Within GGA-PBE, NiAs-type manganese(II) telluride (uniaxial strain ε = +1% along [11̄00]) (remark: doubtful) is found to have a N(E) within ~0.2 eV of EF of 0.166 states/eV per atom.
tungstic oxide (P4̄2₁m) (biaxially strained by -1.2% in the (001) plane) was studied in GGA-PBE (remark: doubtful), where its effective mass of electrons equals 0.31 mₑ. When unstrained WO3 (P21/c) is measured, the electron mass is 0.9 m_e (298 K, approximate value).
La₂FeAlO₆ (Fm3̄m) was studied in r²SCAN+rVV10, where its E_f equals -3.22 eV atom⁻¹.
NiCu (Pmma) was studied in MEAM (force field), where its ΔE vs. P6̄m2 order equals 4.127 meV per atom.